compound; space group; case; method; remark; result
HgGaTe2; I4/mcm, no. 140; -; PBEsol; -; lowest Γ-point phonon frequency excluding acoustic modes (imaginary reported as negative) -26.48 cm-1
CsTl2TaSe4; I-42m, no. 121; -; r2SCAN; -; lowest Γ-point phonon frequency excluding acoustic modes (imaginary reported as negative) 22.18 cm-1
K2SrZn2S4; C2/m, no. 12; -; PBEsol; -; "lowest Γ-point phonon frequency excluding acoustic modes (imaginary reported as negative) 56.02 cm-1; ⟨ε_∞⟩ 4.411; static refractive index n(0) averaged over directions 2.100"
Ba4Zr3O10; I4/mmm, no. 139; -; MACE-MPA-0 (machine-learned potential); -; lowest Γ-point phonon frequency excluding acoustic modes (imaginary reported as negative) 51.31 cm-1
platinum(II) sulfide; P4_2/mmc, no. 131; +1.5% biaxial strain in (001), no Poisson relaxation; GFN1-xTB (tight binding); doubtful: it relaxed to a cell whose proportions differ from the given one's by over 8%; lowest Γ-point phonon frequency excluding acoustic modes (imaginary reported as negative) 75.76 cm-1
Sc3AsS3; Cm, no. 8; -; MACE-MPA-0 (machine-learned potential); -; lowest Γ-point phonon frequency excluding acoustic modes (imaginary reported as negative) 68.81 cm-1
CaIr2Pb7; I4/mmm, no. 139; -; HSE06; -; lowest Γ-point phonon frequency excluding acoustic modes (imaginary reported as negative) 29.47 cm-1
CrMoS4Cl; P4/nmm; -; rVV10; -; lowest Γ-point phonon frequency excluding acoustic modes (imaginary reported as negative) -92.18 cm-1
Mg2SnS4; P-3m1; -; PBEsol; -; "lowest Γ-point phonon frequency excluding acoustic modes (imaginary reported as negative) 77.05 cm-1; ⟨ε_∞⟩ 5.769; static refractive index n(0) averaged over directions 2.402"
Mg2CdZnO4; P3m1, no. 156; -; PBEsol; -; lowest Γ-point phonon frequency excluding acoustic modes (imaginary reported as negative) 49.32 cm-1
Ba2GaNbO6; P4/mmm, no. 123; uniaxial strain ∥ [100]: -2.4%, transverse dimensions constant; PBEsol; -; lowest Γ-point phonon frequency excluding acoustic modes (imaginary reported as negative) -128.7 cm-1
Ba4SSe3; Cmmm, no. 65; -; PBEsol; -; lowest Γ-point phonon frequency excluding acoustic modes (imaginary reported as negative) 53.53 cm-1
Ag2MgC2O6; R-3, no. 148; -; PBEsol; -; lowest Γ-point phonon frequency excluding acoustic modes (imaginary reported as negative) 67.96 cm-1
NbCu7; Fm-3m, no. 225; -; HISS; doubtful; lowest Γ-point phonon frequency excluding acoustic modes (imaginary reported as negative) 73.41 cm-1
Cu2CdSiSe2Te2; Fmm2, no. 42; -; PET-OMAD-S (machine-learned potential); -; lowest Γ-point phonon frequency excluding acoustic modes (imaginary reported as negative) 39.12 cm-1
TiPt5P; P4/mmm, no. 123; -; PET-OMat-S (machine-learned potential); -; lowest Γ-point phonon frequency excluding acoustic modes (imaginary reported as negative) 72.81 cm-1